When RuO4 on Ru(0001) with 5.9 preadsorbed CO per nm² (slab area 1.02 × 10⁻¹⁴ cm² per cell) is calculated with RPBE//rev-vdW-DF2 (remark: the same calculation in rev-vdW-DF2 missed its lab check on clean surfaces; an adsorbed state may be short-lived; it may split as it lands), the surface binding energy of the adsorbate, Eb (negative if bound) is -1.34 eV.

We ran RPBE-D3//r2SCAN+rVV10 on SiH3(NMe2) adsorbed on α-quartz SiO2(10-10) with 7.6 vicinal silanols per nm² (molecularly adsorbed at 0.76 per nm²) (remark: the same calculation in r2SCAN+rVV10 missed its lab check) and found that its adsorption energy, negative when adsorption is favourable is -0.70 eV.

When BH3 on Ir(211) with 14.6 preadsorbed F atoms per nm² (slab area 1.09 × 10⁻¹⁴ cm² per cell) is calculated with rev-vdW-DF2 (remark: this method missed its lab check on clean surfaces; the layer rearranges into a higher form than its reference, and a lower one may exist; the layer has a lower arrangement that the search missed), the surface binding energy of the adsorbate, Eb (negative if bound) is -1.71 eV.

We ran rev-vdW-DF2 on Si2H6 adsorbed on Si-terminated TaSi2(10-12) precovered with 3.9 N(CH3)2 per nm² (1.53 nm² cell) (remark: this method missed its lab check on clean surfaces; an adsorbed state may be short-lived) and found that its surface binding energy of the adsorbate, Eb (negative if bound) is -0.33 eV.

When adsorption structure of CH2F2 on bare, non-hydroxylated m-HfO2(-111) (molecularly adsorbed at 0.76 per nm²) is calculated with ωB97M-V//r2SCAN+rVV10 (remark: not checked against measurements), the adsorption energy, negative when adsorption is favourable is -0.88 eV.

When Si2H6 on Ni/Si-terminated NiSi(111) with 1.9 Me-amd nm⁻² preadsorbed (1.54 nm² cell, Me-amd: N,N'-dimethylacetamidinate) is calculated with rev-vdW-DF2 (remark: this method missed its lab check on clean surfaces; an adsorbed state may be short-lived; the search may have missed a lower arrangement of the layer), the surface binding energy of the adsorbate, Eb (negative if bound) is -0.48 eV.

We ran rev-vdW-DF2 on (CH3)2NNH2 on Mo(110) with 2.7 preadsorbed CH2CHCH2 per nm² (slab area 1.12 × 10⁻¹⁴ cm² per cell) (remark: this method missed its lab check on clean surfaces) and found that its surface binding energy of the adsorbate, Eb (negative if bound) is -0.99 eV and its ΔE_ads relative to the clean surface (positive = weaker adsorption) is 0.79 eV.

When SiH4 on Co/Si-terminated CoSi(100) with preadsorbed acac (2.6 nm⁻²) (1.56 nm² cell, acac: acetylacetonate) is calculated with optB88-vdW//rev-vdW-DF2 (remark: the same calculation in rev-vdW-DF2 missed its lab check on clean surfaces), the surface binding energy of the adsorbate, Eb (negative if bound) is -0.86 eV.